DFT results

When Mo replacing Nb (Mo_Nb) in LiNbO₆Sc₂ [R3] (sublattice concentration 1/4) is calculated with HSE06 hybrid DFT, the lattice parameter a is 5.268 angstrom, the cell length c is 14.38 angstrom, the mean distance between the dopant and its 6 nearest neighbours is 1.970 angstrom and the relative variation of the volume per atom is -0.364 %.

We ran rev-vdW-DF2 on Mn replacing vanadium (Mn_V) in FeV₂W [Fm3̄m] (sublattice concentration 1/16) and found that its electronic DOS in a window of about ±0.4 eV centered on the Fermi energy is 0.902 states/eV per atom and its spin polarisation of the electronic states near the Fermi level is 15.58 %.

We ran PET-OMat-S (machine-learned potential) on WNi8 [I4/mmm] and found that its softest optical mode frequency at q = 0 (negative if unstable) is 146.7 cm^-1.

We ran r2SCAN meta-GGA on GaNZr₃(110) surface [Cmcm] (12.9-Å-thick slab) and found that its avg. NN distance rNN is 2.330 angstrom, its z_max − z_min of the slab's atomic positions is 11.76 angstrom and its minimum atomic pair distance r_min is 2.067 angstrom.

When Ag₂CuMg [I4/mmm] is calculated with DFT (PBEsol), the softest optical mode frequency at q = 0 (negative if unstable) is 92.68 cm^-1.

We ran DFT (PBEsol) on PPd₂ [Fm3̄m] and found that its electronic DOS in a window of about ±0.4 eV centered on the Fermi energy is 0.677 states/eV per atom.

When a neutral N interstitial in TaMo [P4mm] (24-atom cell, Ta-rich) is calculated with HSE06 hybrid DFT (remark: doubtful: it includes the strain energy of another functional's geometry), the defect formation energy is -2.3 eV.

We ran SevenNet-0 (machine-learned potential) on a neutral vacant Au site (Va_Au) in AuMg₄PdPt₂ [R3̄m] (32-atom supercell, referenced to the pure elements) and found that its defect formation energy is 0.8 eV.

We ran r²SCAN+D3(BJ) on a nanosheet of HfSe₈SnTa₂ [P2/m] (2-layer stack) and found that its cleavage energy is 0.4 J/m2.

We ran HSE06 hybrid DFT on the (010) surface of fergusonite LuNbO4 [C2/c] (16.2 Å film) and found that its avg. NN distance rNN is 1.921 angstrom, its z_max − z_min of the slab's atomic positions is 15.49 angstrom and its minimum atomic pair distance r_min is 1.828 angstrom.

We ran HSE06+D3 on a nanosheet of ordered SnS₀.₅Se₁.₅ [P1̄] (1 monolayer) and found that its avg. NN distance rNN is 2.634 angstrom, its geometric thickness (center to center of the outermost atoms) is 3.164 angstrom, its lattice parameter a is 7.539 angstrom and its lattice parameter b is 13.06 angstrom.

When W substituting for Pt (4-fold site) in Pt2Si [P31m] (1 in 18) is calculated with HSE06 hybrid DFT (remark: doubtful: it includes the strain energy of another functional's geometry), the substitution energy is 3.2 eV.